Calculated properties

Crystal	Symmetry	System	Method	Remark	Result
gas-phase reaction GeCl2(NH2)2 → GeCl(NH2)2 + Cl	-	-	a collision-limit estimate on r2SCAN-D4//PBE0-D3(BJ)	not checked against measurements	log10 of an upper bound on the high-pressure rate constant in s⁻¹ (200 °C) -25.7; log10 of an upper bound on the high-pressure rate constant in s⁻¹ (300 °C) -18.2; log10 of an upper bound on the high-pressure rate constant in s⁻¹ (400 °C) -12.9
otherwise H-covered 4H-SiC(000-1)	-	reaction SiH3CH3(g) → SiH2CH3* + H* (dissociative adsorption) at two neighbouring top atoms (bare C and bare C), 0.98 nm² supercell	transition-state theory on HSE06-D3(BJ)//r2SCAN+rVV10	r2SCAN+rVV10 missed its lab check on barriers; a spin crossing wasn't calculated; its electronic state is in doubt	log10 of the rate of crossing the barrier in s⁻¹ (from the gas at 1 Torr, per free site, 1100 °C) 2.9; log10 of the rate of crossing the barrier in s⁻¹ (from the gas at 1 Torr, per free site, 1350 °C) 3.0; log10 of the rate of crossing the barrier in s⁻¹ (from the gas at 1 Torr, per free site, 1600 °C) 3.1; log10 of the rate constant of crossing the barrier in s⁻¹ (from the adsorbed state, 1100 °C) 10.8; log10 of the rate constant of crossing the barrier in s⁻¹ (from the adsorbed state, 1350 °C) 10.9
isolated neutral Sc–Ti atom pair	-	lowest-energy electronic state found	scalar-relativistic r2SCAN	-	highest occupied orbital energy (0.2 Å apart) -3.69 eV; highest occupied orbital energy (0.25 Å apart) -5.86 eV; highest occupied orbital energy (0.3 Å apart) -5.60 eV; highest occupied orbital energy (0.35 Å apart) -3.84 eV; highest occupied orbital energy (0.4 Å apart) -3.07 eV; highest occupied orbital energy (0.45 Å apart) -2.95 eV
gaseous HfCl2(StBu)	-	name: (tert-butanethiolato)dichlorohafnium	ωB97M-V//ωB97X-D3(BJ)	not checked against measurements; a ground state's spin is unsure; spin-contaminated	adiabatic electron affinity 1.10 eV
hexagonal La2O3	P-3m1	Mn on La's site, net spin 3 μB at charge +1 and 4 μB at charge 0, in a metastable form at charge +1	HISS	one charge is never the lowest (negative U); may be a broken-symmetry spin state; the host also self-traps holes; such values missed their lab check	vertical emission energy if radiative (hole capture at charge 0) 0.08 eV; vertical photoionization energy (hole release from charge +1) 2.42 eV
orthorhombic Y2Ni2Sn	Immm	structure optimized with r2SCAN, axes chosen so that c > b > a	LAK	-	ballistic conductance per area (across the (111) plane) 0.495 ×10¹⁵ S/m²
amorphous In2O3	-	O atom (bonded to 4 In at 2.07 to 2.33 Å), defect-free, quenched sample 4	r2SCAN with semicore states	such values missed their lab check; a learned potential made the glass	quadrupole coupling C_Q of ¹⁷O 1.47 MHz
gaseous SiPh(OMe)2	-	name: dimethoxo(phenyl)silicon	ωB97M-V without VV10//ωB97X-D3(BJ)	-	dipole moment 1.48 D
Sc-doped wurtzite AlN with Sc on 41.7% of cation sites, filling adjacent (0001) planes one after another	-	no external stress, supercell composition Al28Sc20N48, one polar domain	DFT-PBEsol	-	piezoelectric constant e33 1.88 C/m²; piezoelectric constant e31 -0.57 C/m²; piezoelectric constant e15 -0.33 C/m²; piezoelectric constant e31,f of a clamped film -1.70 C/m²
amorphous 3:2:1 indium-gallium-zinc oxide	-	O atom (bonded to 2 Ga and 1 Zn; 3.55 Å from the defect) at interstitial H (charge -1; as a hydroxyl; nearest metals Ga at 2.4 Å, Zn at 2.6 Å, In at 2.7 Å, Ga at 2.8 Å and In at 2.9 Å)	DFT-r2SCAN	not checked against measurements; a learned potential made the glass; it may ionize in a larger cell; metals trap two of the electrons, and in HSE06 such forms are almost never as stable as charge +1; without the cell's charged background, about 0.2 eV higher per unit of positive charge; with the core hole its sign may differ	initial-state O 1s binding-energy shift (relative to its element's mean in the defect-free film) -0.24 eV; initial-state O 1s binding-energy shift (relative to the same atom without the defect) 0.13 eV
bond-breaking step MoO2Br2* → MoOBr2* + O* on oxygen-precovered molybdenum (110), 8.0 O nm⁻²	-	supercell area of 1.12 nm²	harmonic transition-state theory on RPBE//rev-vdW-DF2	the layer rearranges into a higher form than its reference, and a lower one may exist; it may split as it lands; the barrier may be far too high, as the path may not begin at the reactant's lowest pose; the saddle has no imaginary mode on a rigid slab	log10 of the forward rate constant in s⁻¹ (200 °C) 7.7; log10 of the forward rate constant in s⁻¹ (300 °C) 8.6; log10 of the forward rate constant in s⁻¹ (400 °C) 9.2
MnP-type NiSi(010) / C11b WSi2(110) junction	-	bottom-up sequence, lattice matching 5:8 (surface cells), largest strain 2.2%, in-plane rotation of close-packed rows 2° per successive crystal	PBEsol + SOC + Landauer transport	the same calculation in r2SCAN missed its lab check on sharp joins of pure metals; an idealized interface; sensitive to the cell, as the crystal has few channels	specific resistance 10.5 fΩ m²; mean electron reflection probability (incident from the lower NiSi) 88.6 %; mean electron reflection probability (incident from the upper WSi2) 47.4 %; Landauer conductance per area 0.06465 ×10¹⁵ S/m²
Al	Fm-3m	in uniaxial strain normal to (110), lateral lattice held	DFT-PBEsol	not checked against measurements; the functionals may not fail in the same way; in r2SCAN an instability sets in before the peak	ideal strength in uniaxial strain (first peak of the true stress) 11.8 GPa; engineering tensile strain at the peak stress 57 %
rutile phase of TiO2	-	(100) film strained 25% of the way to the lattice of RhO2, space group Pnn2, the ideal rutile cell's axes	DFT-PBEsol	the same calculation in PBEsol on the r2SCAN+rVV10 structure missed its lab check	optical permittivity along a 7.42; optical permittivity along b 7.38; optical permittivity along c 8.67
Si DB (SiO2≡Si•) near the SiO2/strained Si0.75Ge0.25(110) interface (Si0.75Ge0.25 lattice-matched to Si)	-	1.4 Å into the amorphous SiO2 from interface 1, total charge -1, reaction: Si-H + H in a bond of the channel → bare Si + H2	HSE06 + transition-state theory with a kT/h prefactor	one path at one site in one model; the bonds that change differ from those named; this method missed its lab check	log10 of the zero-point-corrected forward rate per second (at 125 °C) -12.5; log10 of the zero-point-corrected forward rate per second (at 400 °C) -1.9
wurtzite AlN	-	Pt on the Al site (Pt_Al), global-minimum configuration found for each charge state	DFT-r2SCAN	not checked against measurements	lowest principal value of the elastic dipole (positive if it expands the crystal) (charge +1, Fermi level at the valence band top) 7.6 eV; middle principal value of the elastic dipole (positive if it expands the crystal) (charge +1, Fermi level at the valence band top) 8.2 eV; highest principal value of the elastic dipole (positive if it expands the crystal) (charge +1, Fermi level at the valence band top) 8.2 eV